Formula	System	Theory	Remark	Valence-band maximum (VBM) at K vs. vacuum above the slab [eV]	Layer 1 contribution to the VBM (layers counted from the bottom) [%]	Layer 2 contribution to the VBM (layers counted from the bottom) [%]	Layer 3 contribution to the VBM (layers counted from the bottom) [%]	Layer 4 contribution to the VBM (layers counted from the bottom) [%]	Layer 5 contribution to the VBM (layers counted from the bottom) [%]
5-layer stack of WSe2 in AbA CaC BcB CbC BcB stacking	bottom-up stacking notation, uppercase anions	rev-vdW-DF2 with spin-orbit coupling	not checked against measurements	-4.979	99	1	0.00	0.00	0.00